formula  case  method  remark  standard Gibbs energy change at 25 °C [kJ/mol]
aqueous conversion of [Pb(HO2)(OH)(H2O)2] (distorted seesaw, singlet, ligand bound by 1 O, protonated at O) to [Pb(HO2)(OH)(H2O)] (trigonal pyramidal, singlet, ligand bound by 1 O, protonated at O)  balanced by liquid water; ligand, in any protonation state: peroxide  r2SCAN-D4/SMD//B3LYP-D4 with no outer waters  not checked against measurements  -5.8
aqueous conversion of [Ga(C2HO4)(H2O)5]²⁺ (octahedral, singlet, ligand bound by 1 carboxyl O, protonated at carboxyl O) to [Ga(C2HO4)(H2O)4]²⁺ (octahedral, singlet, ligand bound by 2 carboxyl O, protonated at carboxyl O)  balanced by liquid water; ligand, in any protonation state: oxalate  LC-ωPBE-D3(BJ)/SMD//B3LYP-D4 with no outer waters  not checked against measurements  -3.3